DFT results

1. HgSrBaAs2 in Cmc21, in the unit cell of BaSrHgP2: PET-OMat-S (machine-learned potential) (remark: without LO-TO splitting) top zone-centre optical mode 175 cm-1
2. chalcopyrite AlAgSe2 in I-42d, uniaxial strain ε = -2% along [100]: r2SCAN (remark: without LO-TO splitting) top zone-centre optical mode 361 cm-1